Computed values

- Ag8Al7RhO16 (P-3m1): r2SCANh magnetic moment 0.00 μB per atom
- α-tellurium(IV) oxide: r2SCAN+rVV10 magnetic moment 0.00 μB per atom
- CuZn2AlS4 (I-42m): DFT (r2SCAN) magnetic moment 0.00 μB per atom
- Ag7Sn (Fm-3m): r2SCAN+rVV10 magnetic moment 0.00 μB per atom
- TmRuP (Pnma): DFT (r2SCAN) (remark: 4f moments left out) magnetic moment 0.00 μB per atom
- La2Ta2(TeO4)(PO4)4(SO4) (P1): HSEsol magnetic moment 0.00 μB per atom
- Ta3Ga2C (P4_132): DFT (r2SCAN) magnetic moment 0.00 μB per atom
- InAsTe3 (P2_1/m): hybrid DFT (HSE06) magnetic moment 0.00 μB per atom